Q: What does r2SCAN meta-GGA give for Ni7PtSi8 in P-1?
A: The median-to-maximum ratio of the plasma frequencies along the three principal axes is 0.94, the total solar absorptance of a smooth, flat surface is 47 %, the luminous transmittance in daylight (200 nm film) is 0.00 %, the plasmonic figure of merit −ε′/ε″ at 555 nm is 0.00, the optical reflectivity at a wavelength of 555 nm is 50 % and the 555 nm reflectivity contrast between light polarizations is 6 points.